r²SCAN predicts that the (10-10) facet of MgYTl intermetallic in P-62m, #189 (12.9 Å film) has a surface energy per unit area of 1.26 J/m^2.

TM gives Ca2PdAu intermetallic in P4/mmm, #123 a density of states within about 0.4 eV of the Fermi energy of 0.471 states/eV per atom.

r²SCAN gives the (110) facet of LaYCu2 intermetallic in Fm-3m, #225 (12.4 Å film) an E_vac − EF of 2.91 eV.

PET-OMat-S (machine-learned potential) predicts that a neutral zinc interstitial (Zn_i) in La2Zn4InGa3 intermetallic in P-4m2, #115 (30-atom cell, from the pure elements) has an energy of formation of 1.79 eV.

GGA-PBEsol predicts that a neutral tellurium interstitial (Te_i) in ordered YTe0.5S0.5 in P63/mmc, #194 (32-atom cell) has a density of states within about 0.4 eV of the Fermi energy of 0.323 states/eV per atom.

r²SCAN predicts that Ag3Cu in P4/nmm has a density of states within about 0.4 eV of the Fermi energy of 0.275 states/eV per atom.

HSE gives the (010) facet of ZrCuGa intermetallic in Pnma, #62 (8.3 Å film) a calculated VBM–CBM gap of 0.00 eV.

PET-OMat-S (machine-learned potential) gives the (0001) facet of neptunium(III) bromide in P63/m, #176 (4.4 Å film) a surface energy per unit area of 0.00 J/m^2.

vdW-DF3-opt1 predicts that C3A in I4/mmm, #139 has a directionally averaged hole effective mass (harmonic mean) of 1.026 m₀.

GGA-PBEsol predicts that a neutral arsenic-on-indium antisite (As_In) (site 4 of 4) in In6PAs5 in R3, #146 (48-atom cell, from the pure elements) has an energy of formation of 1.55 eV.

TM gives the (11-20) facet of chromium dinitride in P-6m2, #187 (9.4 Å film) (remark: doubtful) a net magnetization of 0.19 μ_B/atom.

HSE predicts that RbLiTe in P4/nmm has a shear modulus (VRH average) of 11.30 GPa, an isotropic Young's modulus in the Voigt–Reuss–Hill (VRH) scheme of 28.26 GPa, a C11 of 37.23 GPa, a C12 of 9.18 GPa, a C13 of 12.29 GPa and a C33 of 28.30 GPa.

r²SCAN gives a thin (110)-oriented layer of scandium ruthenium silicide Sc4Ru3Si (about 9 Å thick (on the ordered crystal's own axes), with Os for the outermost Ru) a density of states within about 0.2 eV of the Fermi energy of 0.788 states/eV per atom.

PET-OMat-S (machine-learned potential) predicts that the hafnium indium antimonide Hf6In5Sb in Cmmm, #65 has a volume of 21.8 Å^3/atom.

GGA-PBEsol gives a neutral zinc-on-tellurium antisite (Zn_Te) (next to 3 Mg and 1 Zn) in MgZn2SeTe2 in P3m1, #156 (24-atom cell, from the pure elements) an energy of formation of 3.44 eV.

MACE-MPA-0 (machine-learned potential) predicts that the (100) facet of Ti2Ni2CuAl5 intermetallic in P4/mbm, #127 (4.3 Å film) has a surface energy per unit area of 1.74 J/m^2.

rev-vdW-DF2 gives the (001) surface of Nb6Mo5Ru in Immm (13.5 Å film) (remark: doubtful: it includes the strain energy of another functional's geometry) a surface energy per unit area of 3.03 J/m^2.

HISS predicts that zinc-site cadmium (Cd_Zn) in RuZn4 intermetallic in I4/m, #87 (1 in 20) has a density of states within about 0.4 eV of the Fermi energy of 0.187 states/eV per atom.

r²SCAN gives PtNi3Al6 intermetallic in P3m1, #156 a heat of formation of -0.75 eV per atom.

LDA gives a sheet of UNI in P4/nmm (1 layer) a largest local spin magnetic moment μ_spin of 1.785 Bohr magnetons.

HSE gives the (110) facet of MnPd4Al5 intermetallic in P4/mmm, #123 (8.5 Å film) a density of states within about 0.2 eV of the Fermi energy of 0.289 states/eV per atom and a largest local spin magnetic moment μ_spin of 4.151 Bohr magnetons.

HSE predicts that the (311) surface of IrSn2 in Fm-3m (3.8 Å film) (remark: doubtful: it includes the strain energy of another functional's geometry) has a surface energy per unit area of 1.18 J/m^2.

PET-OMat-S (machine-learned potential) predicts that Pt2TiPdSiGe in P4mm, #99 has a volume of 16.0 Å^3/atom.

r2SCAN+rVV10 predicts that aluminum-site hafnium (Hf_Al) in CsCl-type cobalt monoaluminide (3.7% Hf) has a density of states within about 0.4 eV of the Fermi energy of 0.483 states/eV per atom.